Relaxed structures from a DFT study of a recoiling Si atom in SiO2; α-quartz structure, bonded to 4 O, 180-atom cell at 0 K, 51° from pointing at a bonded neighbour, on a line that passes 1.2 Å from the O atom 1.1 Å ahead

They can include metastable forms, forms that only their symmetry keeps from distorting, and reference structures, such as a clean host or a free molecule. Many lattices were held, and may come from another functional. Learned potentials proposed many of the starting structures, and made any amorphous part.

A supercell after a recoil (120 O and 60 Si atoms), relaxed in r2SCAN:
180
Lattice="2.4538 -12.7503 5.4025 12.269 4.2501 -5.4025 -4.9076 8.5002 10.8049" pbc="T T T"
O 10.387 4.953 -3
O 8.52 3.169 -2.571
Si 12.204 0.267 -1.974
Si 9.46 4.246 -1.858
Si 7.03 0.019 -1.748
O 11.004 1.005 -1.18
O 8.484 5.293 -1.106
O 6.084 1.089 -0.951
O 10.475 3.577 -0.794
O 5.609 3.648 -0.742
O 8.008 -0.659 -0.643
Si 8.565 -2.084 -0.14
Si 11.021 2.224 -0.111
O 2.663 2.3 0.03
Si 6.253 2.376 0.025
Si 8.202 6.364 0.082
O 7.825 2.545 0.382
O 12.504 -5.929 0.524
O 5.163 -1.857 0.51
O 10.054 -1.942 0.459
O 2.648 -2.574 0.925
O 12.523 -2.596 0.912
O 9.569 6.676 0.879
O 10.101 -6.854 0.999
O 7.62 -2.724 0.997
O 7.071 5.774 1.091
O 10.15 1.765 1.17
O 5.536 2.235 1.475
Si 8.628 -6.516 1.566
Si 6.176 -2.439 1.636
Si 11.101 -2.329 1.63
Si 13.428 -6.469 1.732
Si 1.425 -1.833 1.688
Si 8.647 2.005 1.683
Si 5.792 6.073 2.089
O 2.035 -0.364 2.151
O 8.044 0.614 2.245
O 7.84 8.761 2.217
O 5.619 -3.818 2.26
O 4.95 4.65 2.263
O 7.998 -7.772 2.393
O 10.674 -3.623 2.499
O 8.689 -5.266 2.563
O 11.199 -1.09 2.646
Si 4.817 3.037 2.699
O 6.344 -1.35 2.81
O 0.94 -2.821 2.88
O 3.521 1.98 2.929
O 8.618 3.124 2.867
O 3.819 -5.484 3.066
Si 2.654 0.614 3.336
Si 7.249 -0.167 3.417
O 6.386 6.867 3.388
Si 9.554 -4.275 3.479
Si 4.711 -4.204 3.548
Si 9.665 4.223 3.451
Si 7.139 8.296 3.621
O 3.245 6.721 3.823
O 5.738 -8.095 3.933
Si 7.38 -7.878 3.874
O 3.783 -2.947 3.944
O 8.89 5.499 4.047
Si 5.164 -9.552 4.059
O 8.537 -3.184 4.099
O 1.331 1.206 4.059
O 3.411 -9.512 4.174
O 1.498 -7.546 4.172
O 6.196 0.774 4.154
O 5.493 3.182 4.182
O 6.246 9.491 4.267
O 0.729 -4.988 4.419
O 3.447 -0.375 4.369
O 7.39 -6.476 4.627
O 8.28 -0.664 4.554
O 0.876 3.779 4.562
O 10.244 -5.009 4.742
O 8.283 7.987 4.731
O 5.658 -4.54 4.823
Si 3.766 -1.8 5.101
Si 3.579 -10.969 5.189
Si 1.275 -6.287 5.195
Si 6.025 2.004 5.158
Si 1.144 2.321 5.216
O 3.129 8.559 5.21
Si 8.588 -2.074 5.281
Si 8.743 6.541 5.272
Si 3.601 7.004 5.373
Si 6.117 10.698 5.358
Si 6.311 -5.773 5.642
O 0.25 -1.769 5.805
O 2.673 -5.898 5.854
O 10.076 -1.963 5.892
O 5.186 -1.746 5.863
O 7.422 2.424 5.87
O 5.117 6.736 5.896
O 0.129 6.79 6.005
O -0.129 1.841 6.061
O 2.466 2.399 6.125
O 7.539 11.102 6.058
O 5.096 -6.66 6.235
O 2.707 -2.257 6.23
O 4.97 1.562 6.284
O 9.95 1.647 6.304
O 7.653 5.919 6.296
O 2.6 -11.041 6.405
O 7.581 -2.431 6.482
O 2.674 6.204 6.465
O 5.049 10.303 6.508
O 7.327 -5.497 6.855
Si 3.699 -6.374 7.026
Si 10.984 -2.634 7.043
Si 1.286 -2.178 6.974
Si 8.496 1.892 6.954
Si 6.278 6.462 6.973
Si 6.087 -2.278 7.111
Si -1.375 1.944 7.056
Si 3.669 2.011 7.122
Si 1.208 6.319 7.12
Si 3.55 10.498 7.103
O 3.197 -7.832 7.568
O 0.851 -3.56 7.706
O -1.621 0.464 7.669
O 8.067 0.516 7.661
O 0.78 4.853 7.679
O 6.634 7.888 7.657
O 5.666 -3.647 7.816
O 4.061 3.331 7.943
O 3.05 9.196 7.927
O 5.882 5.311 8.038
O 1.297 -1.013 8.083
O 3.26 0.791 8.09
O 8.617 3.058 8.096
O 3.654 -5.248 8.153
O 6.09 -1.112 8.244
O -1.056 3.002 8.234
O 1.4 -9.611 8.262
O 1.19 7.389 8.354
Si 2.342 -8.408 8.809
Si -0.162 -4.237 8.776
Si -0.144 4.189 8.825
Si 7.122 -0.053 8.857
Si 4.813 4.41 8.85
Si 4.835 -4.419 9.034
Si 2.168 -0.008 8.982
O -1.214 -3.14 9.345
O 1.36 -7.303 9.445
O 3.667 5.385 9.427
O 3.704 -3.188 9.451
O 6.295 1.199 9.46
O -1.132 5.29 9.457
O 1.1 1.06 9.579
O -1.674 7.775 9.913
O 0.617 -4.899 10.04
O 8.062 -0.71 9.996
O 0.788 3.639 10.029
O -1.729 -0.656 10.054
O 5.593 3.665 10.067
O 2.907 -0.775 10.185
Si -1.275 -2.107 10.573
Si -1.183 6.398 10.622
Si 1.176 -6.282 10.685
Si 3.575 -2.179 10.682
Si 1.245 2.236 10.673
Si 6.152 2.269 10.654
O 2.791 2.364 11.111
O 0.195 -1.986 11.222
O 4.953 -1.72 11.405
O -2.121 2.571 11.433
O 0.189 -7.004 11.777
O 2.598 -2.817 11.861
O 0.362 1.868 11.978
Si 1.077 -2.741 12.339
Si -1.119 2.041 12.573
O 0.398 -4.138 12.82
O -1.648 0.558 13.015
O 0.932 -1.863 13.697
O -1.212 -5.927 13.761
Si -2.65 -0.099 14.076
Si -0.321 -4.665 14.178
O -1.374 -3.607 14.876

A supercell after a recoil (120 O and 60 Si atoms), relaxed in r2SCAN:
180
Lattice="2.4538 -12.7503 5.4025 12.269 4.2501 -5.4025 -4.9076 8.5002 10.8049" pbc="T T T"
O 10.554 4.851 -3.086
O 8.662 3.165 -2.464
Si 12.087 0.019 -1.946
Si 9.636 4.31 -1.875
O 6.2 1.069 -1.434
O 11.17 1.181 -1.293
O 8.74 5.511 -1.266
O 7.995 -0.665 -0.712
O 10.572 3.689 -0.711
O 5.419 3.397 -0.482
Si 8.676 6.687 -0.152
Si 8.572 -2.046 -0.101
Si 6.172 1.93 -0.084
Si 11.092 2.281 -0.111
O 2.712 1.824 0.053
O 12.507 -6.113 0.408
O 10.079 -1.762 0.409
O 5.203 -1.655 0.519
O 7.581 2.393 0.502
O 10.107 6.876 0.559
Si 4.386 4.379 0.688
O 7.574 6.271 0.943
O 2.756 -2.471 1.038
O 12.537 -2.453 1.023
O 5.153 1.331 1.008
O 10.08 1.762 1.041
O 7.631 -2.485 1.144
O 10.088 -6.794 1.177
Si 3.63 1.781 1.374
Si 13.536 -6.575 1.569
Si 1.267 -2.244 1.623
Si 11.053 -2.247 1.606
O 5.405 5.136 1.612
Si 6.159 6.557 1.636
Si 6.153 -2.181 1.731
Si 8.623 1.974 1.696
O 3.641 3.386 1.688
Si 8.632 -6.519 1.816
O 10.511 -3.659 2.175
O 7.937 8.972 2.21
O 0.733 -3.626 2.262
O 5.548 -3.566 2.306
O 8.097 0.579 2.29
O 3.1 0.814 2.505
O 8.09 -7.846 2.619
O 11.059 -1.166 2.812
O 1.276 -1.094 2.763
O 8.632 3.132 2.82
O 8.673 -5.358 2.936
O 6.198 -1.091 2.925
O 3.802 -5.407 2.973
O 6.342 7.148 3.111
Si 9.629 -4.152 3.435
Si 2.28 -8.563 3.489
Si 4.637 -4.134 3.511
Si 2.091 0.066 3.526
Si 7.109 0.13 3.51
Si 9.56 4.275 3.492
Si 7.085 -8.648 3.554
Si 7.179 8.457 3.557
O 3.512 7.142 3.788
O 8.703 -2.968 4.021
O 6.208 1.326 4.04
O 3.64 -2.99 4.072
O 1.054 1.15 4.112
O 8.695 5.468 4.14
O 6.182 9.593 4.131
O 1.451 -7.384 4.208
O 3.246 -9.302 4.57
O 0.808 -4.849 4.583
O 10.655 -4.672 4.578
O 6.223 -7.789 4.672
O 5.628 -4.558 4.715
O 2.973 -0.541 4.731
O 8.107 -0.447 4.659
O 0.614 3.654 4.682
O 5.439 3.872 4.715
O 8.207 8.007 4.717
Si 3.612 -10.802 5.034
Si 8.619 -1.865 5.207
Si 6.031 2.534 5.196
Si 6.173 10.775 5.246
Si 1.31 -6.204 5.298
Si 3.597 -1.915 5.289
Si 1.167 2.26 5.297
Si 8.605 6.555 5.333
Si 3.547 6.852 5.415
O 2.472 8.127 5.586
O 2.677 2.405 5.803
O 7.668 10.995 5.816
O 0.287 -1.757 5.932
O 10.066 -1.715 5.903
O 5.07 -1.595 5.879
O 7.553 2.62 5.878
O 0.17 6.566 5.885
O 2.718 -5.895 6.031
O 5.031 6.899 6.01
O 7.632 -5.23 6.17
Si 6.04 -4.974 6.203
O 2.683 5.682 6.165
O 2.691 -11.201 6.298
O 7.571 -2.379 6.322
O 5.17 1.722 6.393
O 9.976 1.752 6.437
O 7.525 6.062 6.423
O 2.705 -2.542 6.482
O 0.247 1.777 6.536
O 5.202 10.364 6.475
O 5.205 -6.299 6.673
Si 1.296 6.077 6.941
Si 11.03 -2.429 6.986
Si 6.106 -2.196 6.955
Si 3.705 1.963 6.981
Si 8.484 2.042 7.031
Si 1.247 -2.29 7.126
Si -1.223 2.023 7.142
Si 6.073 6.272 7.09
Si 3.752 10.547 7.163
Si 3.668 -6.345 7.258
O 5.652 -3.765 7.277
O 0.694 -3.677 7.744
O -1.802 0.624 7.691
O 3.153 0.584 7.668
O 7.915 0.662 7.674
O 0.788 4.745 7.705
O 3.331 -7.844 7.752
O 5.575 4.913 7.788
O 3.382 9.139 7.854
O 1.423 -9.636 8.051
O 1.497 7.239 8.068
O 3.686 3.086 8.164
O 8.623 3.122 8.25
O 6.196 -1.284 8.273
O 1.324 -1.196 8.312
O 6.206 7.382 8.275
O -1.144 3.071 8.372
O 3.507 -5.291 8.485
Si 2.278 -8.501 8.806
Si 2.312 8.411 8.803
Si -0.274 -4.285 8.893
Si 2.273 -0.011 8.879
Si 7.077 -0.043 8.852
Si -0.128 4.204 8.92
Si 4.617 4.195 8.867
O 1.262 -7.358 9.327
Si 4.662 -4.514 9.341
O 4.124 -2.962 9.333
O -1.224 -3.132 9.505
O -1.033 5.386 9.532
O 6.06 0.977 9.585
O 1.312 1.101 9.563
O 3.655 5.302 9.568
O -1.761 -0.599 10.049
O 3.243 -0.589 10.048
O 8.119 -0.615 9.955
O 5.532 3.517 10.029
O -1.71 7.859 9.965
O 0.624 -4.929 10.083
O 0.818 3.618 10.096
Si 1.179 -6.362 10.602
Si 3.805 -1.997 10.61
Si -1.288 -2.011 10.677
Si 1.276 2.21 10.736
Si 6.082 2.156 10.694
Si -1.15 6.519 10.669
O 0.2 -1.797 11.289
O 2.739 2.366 11.407
O 5.147 -1.704 11.454
O -2.232 2.531 11.455
O 2.686 -2.623 11.626
O 0.176 -7.009 11.695
O 0.266 1.769 11.923
Si 1.263 -2.381 12.344
Si -1.197 2.005 12.573
O 0.733 -3.754 13.01
O -1.668 0.576 13.156
O -1.024 -5.672 13.617
O 1.406 -1.274 13.555
Si -0.217 -4.399 14.158
O -1.376 -3.357 14.62

A supercell after a recoil (120 O and 60 Si atoms), relaxed in r2SCAN:
180
Lattice="2.4538 -12.7503 5.4025 12.269 4.2501 -5.4025 -4.9076 8.5002 10.8049" pbc="T T T"
O 10.555 4.835 -3.068
O 8.638 3.106 -2.612
Si 12.013 0.09 -1.961
Si 9.555 4.245 -1.926
O 6.298 1.02 -1.351
O 11.021 1.207 -1.347
O 8.582 5.396 -1.331
O 8.214 -0.67 -0.809
O 5.811 3.551 -0.826
O 10.423 3.651 -0.689
Si 6.292 2.137 -0.18
Si 8.603 -2.046 -0.071
Si 11.012 2.257 -0.118
Si 8.455 6.39 -0.048
O 7.75 2.387 0.45
O 2.757 2.498 0.396
O 12.535 -6.043 0.485
O 5.17 -1.676 0.475
O 10.079 -1.869 0.551
O 9.929 6.628 0.583
O 5.235 1.653 0.941
O 10.024 -6.687 1.046
O 2.793 -2.693 0.962
O 12.501 -2.685 1.004
O 10.133 1.641 1.096
O 7.474 5.761 1.074
O 7.602 -2.381 1.151
Si 1.386 -2.204 1.62
Si 3.907 2.342 1.553
Si 8.58 -6.51 1.711
Si 13.529 -6.535 1.673
Si 11.071 -2.41 1.702
Si 6.114 -2.149 1.704
Si 8.656 1.898 1.703
Si 5.944 5.914 1.672
O 4.224 3.936 1.917
O 5.623 4.312 2.069
O 8.052 -7.944 2.248
O 7.888 9.038 2.164
O 5.592 -3.588 2.256
O 8.036 0.559 2.341
O 10.556 -3.789 2.375
O 1.686 -0.83 2.424
O 0.888 -3.415 2.561
O 3.314 1.326 2.659
O 6.069 7.167 2.704
O 11.198 -1.272 2.841
O 8.582 -5.43 2.906
O 3.538 -5.092 2.854
O 6.066 -1.069 2.899
O 8.767 3.016 2.867
Si 6.935 8.382 3.309
Si 7.273 -8.725 3.426
Si 2.384 0.241 3.423
Si 2.162 -8.485 3.482
Si 4.742 -4.169 3.494
Si 7.014 0.106 3.531
Si 9.689 4.152 3.52
O 3.596 6.057 3.491
Si 9.552 -4.294 3.551
O 6.103 -7.697 3.971
O 1.298 -7.279 4.035
O 6.089 9.572 4.022
O 8.663 -3.047 4.067
O 6.111 1.305 4.066
O 8.739 5.291 4.131
O 1.188 1.05 4.155
O 5.704 -5.127 4.345
O 3.958 -3.059 4.302
O 3.226 -9.121 4.494
O 3.273 -0.541 4.532
O 7.898 7.795 4.471
O 0.752 3.615 4.61
O 0.504 -4.881 4.689
O 7.938 -0.566 4.691
O 10.364 -4.932 4.795
O 2.933 8.117 4.861
Si 3.625 6.572 4.955
Si 6.05 -6.495 5.136
O 5.541 3.851 5.064
Si 3.737 -10.512 5.216
Si 8.402 6.457 5.168
Si 6.19 10.669 5.221
Si 1.152 -6.225 5.286
Si 8.543 -1.944 5.256
Si 3.756 -1.842 5.347
Si 1.231 2.224 5.28
Si 6.063 2.427 5.311
O 7.49 -6.366 5.812
O 7.668 2.337 5.797
O 5.05 6.833 5.766
O 7.682 10.808 5.835
O 2.596 -5.935 5.907
O 0.23 -1.743 5.868
O 9.992 -1.647 5.917
O 2.714 2.336 5.882
O 0.183 6.706 5.972
O 5.158 -1.58 6.085
O 2.696 5.84 6.144
O 4.923 -6.831 6.193
O 2.723 -10.964 6.387
O 7.584 -2.555 6.401
O 2.678 -2.345 6.436
O 7.498 5.94 6.376
O 5.195 10.265 6.422
O 5.21 1.603 6.516
O 10.125 1.679 6.497
O 0.209 1.796 6.46
Si 1.349 6.135 6.942
Si 6.005 6.313 6.931
Si 8.599 1.945 7.009
Si 3.716 10.474 7.023
Si 3.624 -6.481 7.065
Si 6.171 -2.287 7.136
Si 10.945 -2.303 7.054
Si 1.207 -2.223 7.068
Si 3.743 1.939 7.07
Si -1.252 1.969 7.103
O 0.812 4.747 7.629
O 3.087 -7.878 7.672
O 5.67 -3.727 7.657
O 0.727 -3.648 7.68
O 3.272 9.074 7.671
O -1.622 0.563 7.808
O 8.122 0.64 7.809
O 5.51 5.071 7.822
O 3.131 0.629 7.851
O 6.255 7.551 7.979
O 8.687 3.204 8.069
O 3.665 -5.327 8.184
O -1.201 3.129 8.246
O 3.741 3.102 8.209
O 1.493 7.204 8.166
O 1.301 -9.683 8.251
O 1.201 -1.131 8.275
O 6.334 -1.255 8.364
Si -0.181 -4.322 8.84
Si -0.211 4.288 8.775
Si 2.363 8.396 8.806
Si 2.232 -8.518 8.88
Si 4.693 -4.261 8.854
Si 7.209 -0.042 8.947
Si 4.646 4.251 8.882
Si 2.17 -0.027 8.952
O 3.768 -2.951 9.247
O -1.075 5.515 9.361
O 1.263 -7.406 9.541
O -1.201 -3.221 9.463
O 6.197 1.038 9.594
O 1.172 1.102 9.636
O 3.633 5.228 9.685
O 5.672 3.603 9.971
O 0.736 -4.869 10.057
O -1.62 -0.697 10.12
O 8.225 -0.62 10.067
O 0.63 3.702 10.066
O 3.004 -0.65 10.199
O -1.854 7.887 10.155
Si 3.713 -2.071 10.589
Si 1.21 2.343 10.64
Si -1.181 6.502 10.639
Si 1.202 -6.283 10.705
Si -1.179 -2.168 10.673
Si 6.149 2.237 10.671
O 0.328 -2.038 11.301
O 5.143 -1.765 11.275
O -2.441 2.693 11.256
O 2.599 2.502 11.393
O 2.798 -2.851 11.7
O 0.142 -6.79 11.823
O 0.016 1.905 11.88
Si 1.387 -2.618 12.412
Si -1.507 2.415 12.463
Si -0.082 0.231 12.596
O 0.756 -3.924 13.098
O -1.686 0.85 13.126
O 1.586 -1.506 13.6
O -1.23 -5.515 13.71
Si -0.267 -4.357 14.289
O -1.138 -3.096 14.813

A supercell after a recoil (120 O and 60 Si atoms), relaxed in r2SCAN:
180
Lattice="2.4538 -12.7503 5.4025 12.269 4.2501 -5.4025 -4.9076 8.5002 10.8049" pbc="T T T"
O 10.507 4.878 -3.1
O 8.601 3.161 -2.531
Si 11.984 -0.001 -1.956
Si 7.149 -0.051 -1.892
Si 9.566 4.291 -1.91
O 11.095 1.222 -1.381
O 8.669 5.493 -1.317
O 6.169 1.006 -1.156
O 5.734 3.548 -0.847
O 8.114 -0.652 -0.744
O 10.483 3.685 -0.716
Si 8.658 -2.041 -0.156
Si 11.054 2.278 -0.152
Si 8.593 6.632 -0.172
Si 6.213 2.215 -0.088
O 12.622 -5.972 0.433
O 10.152 -1.763 0.394
O 7.706 2.464 0.464
O 10.021 6.879 0.528
O 5.239 -1.9 0.59
O 2.75 2.675 0.849
O 7.508 6.169 0.925
O 10.118 1.683 1.031
O 10.121 -6.502 1.096
O 7.74 -2.591 1.058
O 2.726 -2.535 1.057
O 12.55 -2.492 1.125
O 5.248 1.89 1.168
Si 6.044 6.613 1.437
Si 11.047 -2.253 1.646
Si 13.499 -6.477 1.703
Si 8.634 -6.362 1.706
Si 6.278 -2.425 1.712
Si 1.24 -2.316 1.655
Si 8.646 1.896 1.652
Si 3.847 2.033 1.929
O 10.482 -3.64 2.222
O 8.065 0.493 2.206
O 10.34 4.867 2.215
O 5.795 -3.843 2.301
O 0.727 -3.71 2.296
O 3.195 0.584 2.281
O 7.96 9.105 2.3
O 8.217 -7.745 2.398
O 3.709 -5.313 2.767
O 1.289 -1.173 2.802
O 11.039 -1.161 2.832
O 8.585 -5.25 2.875
O 6.36 -1.374 2.934
O 8.673 2.956 2.879
O 6.273 7.15 2.95
Si 7.365 -8.759 3.269
Si 7.215 -0.108 3.449
Si 9.54 4.199 3.442
Si 4.917 -4.489 3.495
Si 9.581 -4.13 3.472
Si 2.296 -0.09 3.457
O 4.042 2.711 3.454
Si 7.107 8.421 3.505
Si 2.112 -8.515 3.57
O 5.863 -8.178 3.665
O 3.464 5.903 3.743
O 6.15 0.923 4.049
O 11.015 1.119 4.028
O 5.287 3.324 3.958
O 8.729 -2.937 4.133
O 8.545 5.264 4.132
O 1.282 -7.336 4.205
O 1.406 1.054 4.165
O 6.146 9.548 4.156
O 5.877 -5.516 4.282
O 4.181 -3.371 4.381
O 3.276 -0.827 4.507
O 3.213 -9.223 4.602
O 10.579 -4.717 4.593
O 0.667 3.572 4.612
O 8.165 7.86 4.605
O 0.609 -4.842 4.669
O 8.22 -0.463 4.663
O 2.976 8.21 4.877
Si 5.936 2.179 5.023
Si 3.564 6.645 5.093
Si 6.131 10.764 5.229
Si 3.808 -2.111 5.328
Si 8.688 -1.854 5.336
Si 1.189 2.204 5.284
Si 8.51 6.426 5.253
Si 1.218 -6.165 5.354
Si 3.83 -10.525 5.505
Si 6.406 -6.025 5.741
O 7.349 2.646 5.742
O 5.049 6.881 5.82
O 0.252 -1.751 5.887
O 7.603 10.915 5.884
O 2.669 -5.894 5.955
O 10.139 -1.618 6.003
O 0.196 6.768 5.957
O 7.639 -4.955 6.059
O 5.156 -1.664 6.083
O 2.544 2.519 6.075
O 7.404 -7.254 6.297
O 4.998 1.749 6.259
O 9.864 1.871 6.29
O 2.677 -2.59 6.378
O 0.128 1.631 6.365
O 2.702 6.027 6.385
O 7.493 6.039 6.433
O 5.035 10.423 6.367
O 5.063 -6.379 6.506
O 7.674 -2.278 6.506
O 2.739 -10.978 6.574
Si 8.387 2.131 6.898
Si 1.239 -2.308 7.049
Si 1.267 6.224 7.047
Si 5.986 6.321 6.982
Si 3.635 1.948 7.097
Si -1.282 1.982 7.051
Si 3.6 10.54 7.099
Si 3.642 -6.328 7.207
Si 11.051 -2.254 7.181
Si 6.208 -2.239 7.168
O 7.887 0.786 7.633
O 5.498 4.895 7.579
O 3.12 -7.769 7.746
O 0.693 -3.689 7.702
O 5.786 -3.715 7.69
O 0.729 4.818 7.679
O 3.199 0.533 7.76
O 3.173 9.148 7.792
O 8.575 3.264 8.086
O 1.24 -9.575 8.226
O 1.294 -1.198 8.229
O 6.105 7.377 8.222
O 3.604 -5.172 8.328
O -1.12 3.026 8.276
O 3.818 2.997 8.312
O 1.313 7.304 8.267
O 6.246 -1.175 8.386
Si 4.709 4.239 8.816
Si 2.209 -8.457 8.895
Si -0.268 -4.281 8.866
Si 4.738 -4.142 8.877
Si 2.193 -0.036 8.897
Si 7.163 0.043 8.886
Si -0.188 4.211 8.856
O 3.958 -2.732 9.135
O 1.243 1.153 9.46
O -1.14 5.323 9.536
O 3.74 5.327 9.5
O 1.242 -7.363 9.579
O 6.199 1.103 9.63
O -1.655 -0.578 9.949
O 8.272 -0.563 9.906
O 5.778 3.699 9.919
O 0.596 -4.88 10.098
O 0.737 3.632 10.059
O -1.52 7.832 10.061
O 2.972 -0.593 10.205
Si 3.64 -2.037 10.542
Si -1.274 -2.015 10.587
Si 1.191 -6.246 10.746
Si 1.248 2.234 10.66
Si 6.203 2.338 10.672
Si -1.123 6.418 10.724
O 0.207 -1.917 11.243
O 2.584 -3.046 11.27
O -2.276 2.263 11.319
O 2.704 2.475 11.305
O 4.923 -1.722 11.46
O 0.236 1.7 11.845
O 0.241 -6.775 11.952
Si 1.348 -2.595 12.192
Si -1.211 2.035 12.468
O 0.717 -3.776 13.086
O 2.094 -1.531 13.16
O -1.577 0.64 13.375
O -1.126 -5.45 13.828
Si -0.208 -0.618 13.78
Si -0.094 -4.329 14.376
O -0.886 -3.155 15.174
